monoclinic PbGa2Br8 [C2/m, #12] was studied in DFT-HSE06, where its calculated least direct gap equals 4.21 eV. tetragonal ThZrCl8 [I-4, #82] was studied in DD-r2SCANH with spin-orbit coupling, where its calculated band gap equals 4.9 eV. Within r2SCAN+D4, monoclinic SbONCl8 [C2, #5] is found to have a density of 2.48 g/cm³ and an energy above competing phases of 96 meV/atom. Within DFT-r2SCAN, Lu3NiC4 [Immm] is found to have an energy of formation of -0.4 eV per atom. chalcopyrite-type silver iron sulfide was studied in DFT-r2SCAN, where its calculated least direct gap equals 1.13 eV. Within r2SCAN+U, trigonal CoPd2Cl6 [P-31m, #162] is found to have a density of 3.92 g/cm³ and an energy above competing phases of 53 meV/atom. TbCuZn [Pnma] was studied in DFT-PBE, where its shear modulus equals 17.1 GPa. Within DFT-PBE, rhombohedral TiVO3 [R3c, #161] is found to have an energy of formation of -2.6 eV per atom.